DFT results

Formula & Space group & Method & Formation energy per atom [eV per atom] \\
\hline
Zr6CN3 & R3 & DFT-r2SCAN & -1.36 \\
Ga$_{2}$O$_{6}$Sr$_{3}$ & P1, #1 & r2SCAN+rVV10 & -2.68 \\